Calculated properties

With TASK on r2SCAN geometries, we obtain for Si3Ge:B (P-4m2, 12.5% of Ge sites, [B] = 1.5×10²¹ cm⁻³) (ordered alloy, periodically repeated neutral dopants, lattice constants fixed at the undoped r2SCAN values, no SOC) (remark: the same calculation in HSE06 missed its lab check) a computed doping-induced band gap change between the host-like band edges of 0.006 eV.

Calculations on Se-substituted InP (F-43m, 3.12% Se occupancy on the P site, 6.1×10²⁰ cm⁻³) (regular array of uncharged dopant atoms, r2SCAN+rVV10-optimized cell of the undoped host, spin-orbit effects omitted) with LAK on r2SCAN geometries (remark: the same calculation in HSE06 missed its lab check) yield a computed doping-induced band gap change between the host-like band edges of -0.028 eV.

With TASK on r2SCAN geometries, we obtain for P-substituted SiGe (F-43m, 3.12% P occupancy on the Ge site, 7.3×10²⁰ cm⁻³) (ordered alloy, periodically repeated neutral dopants, lattice constants fixed at the undoped r2SCAN values, no SOC) (remark: the same calculation in HSE06 missed its lab check) a computed doping-induced band gap change between the host-like band edges of -0.029 eV.

Calculations on hexagonal ZnO (P63mc) with Nb substituting for 6.25% of the Zn atoms (2.6×10²¹ cm⁻³) (periodic dopants in the neutral charge state, lattice vectors of the r2SCAN-relaxed undoped host, spin-orbit effects omitted) with TASK on r2SCAN geometries (remark: the same calculation in HSE06 missed its lab check) yield a computed doping-induced band gap change between the host-like band edges of -0.120 eV.

With HSE06 on r2SCAN geometries, we obtain for heavily thallium-doped β-Ga2O3 (C2/m) with dopants occupying 4.17% of the gallium sites (1.6×10²¹ atoms/cm³) (dopants: neutral and periodic, site neighbors: 6 O, lattice: undoped r2SCAN, site symmetry: m, SOC: off) (remark: this method missed its lab check; other states lie between the host-like edges) a computed doping-induced band gap change between the host-like band edges of -0.163 eV.

Calculations on Si-substituted InGaZnO4 (R3m, 25% of the Ga sublattice, 3.1×10²¹ cm⁻³) (Ga/Zn layer-ordered crystal, periodic neutral dopants, pristine r2SCAN cell, no SOC) with LAK on r2SCAN geometries (remark: the same calculation in HSE06 missed its lab check) yield a computed doping-induced band gap change between the host-like band edges of 0.018 eV.

Calculations on hydrogen-doped SnO2 (P42/mnm) with [H_O] = 5.7×10²⁰ cm⁻³ (1.04% of that sublattice) (periodic dopants in the neutral charge state, lattice vectors of the r2SCAN-relaxed undoped host, spin-orbit effects omitted) with TASK on r2SCAN geometries (remark: the same calculation in HSE06 missed its lab check) yield a computed doping-induced band gap change between the host-like band edges of 0.101 eV.

With r2SCAN, we obtain for Lu-doped InGaZnO4 (R3m, 6.25% of Zn sites, 7.7×10²⁰ cm⁻³) (Ga/Zn layer-ordered crystal, periodic neutral dopants, pristine r2SCAN cell, no SOC) (remark: the same calculation in HSE06 missed its lab check) a computed doping-induced band gap change between the host-like band edges of 0.071 eV.

Calculations on 2H-MoS2 (P63/mmc) substitutionally doped with tantalum to 7.7×10²⁰ cm⁻³ (4.17% of the molybdenum sites) (layered bulk crystal, periodic neutral dopants, pristine r2SCAN+rVV10 cell, no SOC) with LAK on r2SCAN+rVV10 geometries (remark: the same calculation in HSE06 missed its lab check) yield a computed doping-induced band gap change between the host-like band edges of -0.044 eV.

Calculations on H-doped β-Ga2O3 (C2/m, 1.67% of O sites substituted, 9.5×10²⁰ cm⁻³) (charge-neutral periodic doping, site bonded to 3 gallium atoms (1 tetrahedral), cell fixed to the undoped r2SCAN lattice, dopant site symmetry m, no spin-orbit interaction) with r2SCAN (remark: the same calculation in HSE06 missed its lab check; another form is close in energy, and other methods may prefer it) yield a computed doping-induced band gap change between the host-like band edges of 0.128 eV.

Calculations on Te-doped 3C-SiC (F-43m, 7.6×10²⁰ cm⁻³, 1.56% of C sites substituted) (periodic dopants in the neutral charge state, lattice vectors of the r2SCAN-relaxed undoped host, spin-orbit effects omitted) with HSE06 on r2SCAN geometries (remark: this method missed its lab check) yield a computed doping-induced band gap change between the host-like band edges of -0.205 eV.

Calculations on Fd-3m Si with [Ga_Si] = 1.5×10²¹ cm⁻³ (3.12% of lattice sites) (periodic dopants in the neutral charge state, lattice vectors of the r2SCAN-relaxed undoped host, spin-orbit effects omitted) with LAK on r2SCAN geometries (remark: the same calculation in HSE06 missed its lab check) yield a computed doping-induced band gap change between the host-like band edges of -0.111 eV.

Calculations on 2H-WS2 (P63/mmc) substitutionally doped with bromine to 7.7×10²⁰ cm⁻³ (2.08% of the sulfur sites) (layered bulk crystal, periodic neutral dopants, pristine r2SCAN+rVV10 cell, no SOC) with r2SCAN on r2SCAN+rVV10 geometries (remark: not checked against measurements; its carriers are neither clearly free nor bound) yield a computed doping-induced band gap change between the host-like band edges of -0.067 eV.

With r2SCAN on r2SCAN+rVV10 geometries, we obtain for 2H-MoSe2 (P63/mmc) with 6.25% of the Se atoms replaced by Br (2.0×10²¹ cm⁻³) (layered bulk crystal, periodic neutral dopants, pristine r2SCAN+rVV10 cell, no SOC) (remark: the same calculation in HSE06 missed its lab check) a computed doping-induced band gap change between the host-like band edges of -0.110 eV.

Calculations on SnO2 (P42/mnm) doped on the Sn site at an atomic ratio Si/(Si+Sn) of 4.17% (1.1×10²¹ cm⁻³) (periodic dopants in the neutral charge state, lattice vectors of the r2SCAN-relaxed undoped host, spin-orbit effects omitted) with TASK on r2SCAN geometries (remark: the same calculation in HSE06 missed its lab check) yield a computed doping-induced band gap change between the host-like band edges of -0.212 eV.

With TASK on r2SCAN geometries, we obtain for GaAs (F-43m) with Si on 3.7% of the Ga sites (8.1×10²⁰ cm⁻³) (periodic array of neutral dopants, at the undoped r2SCAN lattice, no spin-orbit coupling) (remark: the same calculation in HSE06 missed its lab check) a computed doping-induced band gap change between the host-like band edges of -0.103 eV.

With r2SCAN, we obtain for P-doped 3C-SiC (F-43m, 7.6×10²⁰ cm⁻³, 1.56% of Si sites substituted) (periodic dopants in the neutral charge state, lattice vectors of the r2SCAN-relaxed undoped host, spin-orbit effects omitted) (remark: the same calculation in HSE06 missed its lab check) a computed doping-induced band gap change between the host-like band edges of -0.015 eV.

Calculations on Fd-3m Si with [In_Si] = 1.5×10²¹ cm⁻³ (3.12% of lattice sites) (periodic dopants in the neutral charge state, lattice vectors of the r2SCAN-relaxed undoped host, spin-orbit effects omitted) with r2SCAN (remark: the same calculation in HSE06 missed its lab check) yield a computed doping-induced band gap change between the host-like band edges of -0.198 eV.

Calculations on InAs (F-43m) with a substitutional germanium concentration of 1.1×10²¹ cm⁻³ (6.25% of the indium sublattice) (regular array of uncharged dopant atoms, r2SCAN+rVV10-optimized cell of the undoped host, spin-orbit effects omitted) with r2SCAN (remark: the same calculation in HSE06 missed its lab check; the doped cell's gap is inverted) yield a computed doping-induced band gap change between the host-like band edges of -0.200 eV.

Calculations on the P-4m2 phase of Si3Ge with tin substituted for 2.08% of its germanium atoms (2.5×10²⁰ dopants per cm³) (ordered alloy, periodically repeated neutral dopants, lattice constants fixed at the undoped r2SCAN values, no SOC) with TASK on r2SCAN geometries (remark: the same calculation in HSE06 missed its lab check) yield a computed doping-induced band gap change between the host-like band edges of -0.014 eV.

With r2SCAN, we obtain for boron-doped 4H-SiC (P6_3mc) with [B_Si] = 7.6×10²⁰ cm⁻³ (1.56% of that sublattice) (neutral dopants periodically arranged on hexagonal sites (4 C neighbors, symmetry 3m), undoped lattice constants from r2SCAN, SOC omitted) (remark: the same calculation in HSE06 missed its lab check; another form is close in energy, and other methods may prefer it) a computed doping-induced band gap change between the host-like band edges of -0.035 eV.

With r2SCAN on r2SCAN+rVV10 geometries, we obtain for 2H-MoS2 (P63/mmc) with 6.25% of the S atoms replaced by Br (2.3×10²¹ cm⁻³) (layered bulk crystal, periodic neutral dopants, pristine r2SCAN+rVV10 cell, no SOC) (remark: the same calculation in HSE06 missed its lab check; its carriers are neither clearly free nor bound) a computed doping-induced band gap change between the host-like band edges of -0.143 eV.

Calculations on heavily aluminum-doped β-Ga2O3 (C2/m) with dopants occupying 4.17% of the gallium sites (1.6×10²¹ atoms/cm³) (dopants: neutral and periodic, site neighbors: 6 O, lattice: undoped r2SCAN, site symmetry: m, SOC: off) with r2SCAN (remark: the same calculation in HSE06 missed its lab check; another form is close in energy, and other methods may prefer it) yield a computed doping-induced band gap change between the host-like band edges of 0.026 eV.

With r2SCAN, we obtain for InAs (F-43m) with a substitutional aluminum concentration of 1.1×10²¹ cm⁻³ (6.25% of the indium sublattice) (regular array of uncharged dopant atoms, r2SCAN+rVV10-optimized cell of the undoped host, spin-orbit effects omitted) (remark: the same calculation in HSE06 missed its lab check) a computed doping-induced band gap change between the host-like band edges of 0.064 eV.

Calculations on SnO2 (P42/mnm) doped on the Sn site at an atomic ratio As/(As+Sn) of 6.25% (1.7×10²¹ cm⁻³) (periodic dopants in the neutral charge state, lattice vectors of the r2SCAN-relaxed undoped host, spin-orbit effects omitted) with TASK on r2SCAN geometries (remark: the same calculation in HSE06 missed its lab check) yield a computed doping-induced band gap change between the host-like band edges of -0.609 eV.

Calculations on heavily Sn-doped 4H-SiC (P6_3mc) with 2.78% substitution on the Si sublattice (1.3×10²¹ cm⁻³) (neutral dopants periodically arranged on hexagonal sites (4 C neighbors, symmetry 3m), undoped lattice constants from r2SCAN, SOC omitted) with HSE06 on r2SCAN geometries (remark: this method missed its lab check; another form is close in energy, and other methods may prefer it) yield a computed doping-induced band gap change between the host-like band edges of -0.014 eV.

With TASK on r2SCAN geometries, we obtain for heavily bromine-doped β-Ga2O3 (C2/m) with dopants occupying 5.56% of the oxygen sites (3.2×10²¹ atoms/cm³) (periodic array of neutral dopants, site beside 3 Ga (1 of them tetrahedral), at the undoped r2SCAN lattice, no spin-orbit coupling) (remark: the same calculation in HSE06 missed its lab check; forms that distort the whole host were lower) a computed doping-induced band gap change between the host-like band edges of -0.421 eV.

With TASK on r2SCAN geometries, we obtain for hexagonal ZnO (P63mc) with Sc substituting for 2.78% of the Zn atoms (1.2×10²¹ cm⁻³) (periodic dopants in the neutral charge state, lattice vectors of the r2SCAN-relaxed undoped host, spin-orbit effects omitted) (remark: the same calculation in HSE06 missed its lab check) a computed doping-induced band gap change between the host-like band edges of 0.007 eV.

With LAK on r2SCAN geometries, we obtain for Mg-substituted GaAs (F-43m, 3.7% Mg occupancy on the Ga site, 8.1×10²⁰ cm⁻³) (periodic dopants in the neutral charge state, lattice vectors of the r2SCAN-relaxed undoped host, spin-orbit effects omitted) (remark: the same calculation in HSE06 missed its lab check) a computed doping-induced band gap change between the host-like band edges of -0.012 eV.

With HSE06 on r2SCAN geometries, we obtain for Fd-3m Si with [Te_Si] = 1.5×10²¹ cm⁻³ (3.12% of lattice sites) (periodic dopants in the neutral charge state, lattice vectors of the r2SCAN-relaxed undoped host, spin-orbit effects omitted) (remark: this method missed its lab check) a computed doping-induced band gap change between the host-like band edges of -0.225 eV.

Calculations on SiGe (F-43m) with Ga on 3.7% of the Si sites (8.7×10²⁰ cm⁻³) (ordered alloy, periodic array of neutral dopants, at the undoped r2SCAN lattice, no spin-orbit coupling) with HSE06 on r2SCAN geometries (remark: this method missed its lab check) yield a computed doping-induced band gap change between the host-like band edges of -0.119 eV.

With LAK on r2SCAN geometries, we obtain for phosphorus-doped 4H-SiC (P6_3mc) with [P_C] = 7.6×10²⁰ cm⁻³ (1.56% of that sublattice) (neutral dopants periodically arranged on hexagonal sites (4 Si neighbors, symmetry 3m), undoped lattice constants from r2SCAN, SOC omitted) (remark: the same calculation in HSE06 missed its lab check; another form is close in energy, and other methods may prefer it) a computed doping-induced band gap change between the host-like band edges of -0.101 eV.